At the r2SCAN meta-GGA level, an In atom (bonded to 6 O at 2.14 to 2.29 Å) in a-InGaZnO4 at a low density of 5.53 g/cm³ (undefected host, quenched structure no. 6) (remark: such values missed their lab check, which had only other elements; a learned potential made the glass) shows a quadrupole coupling C_Q of ¹¹⁵In of 168 MHz and a field-gradient asymmetry η of 0.37. According to LAK on r2SCAN geometries, an In atom (bonded to 5 O at 2.05 to 2.22 Å) in amorphous mixed oxide of indium, gallium and zinc in the atomic proportions 2:1:1 (undefected host, quenched structure no. 7) (remark: such values missed their lab check, which had only other elements; a learned potential made the glass) has a quadrupole coupling C_Q of ¹¹⁵In of -168 MHz.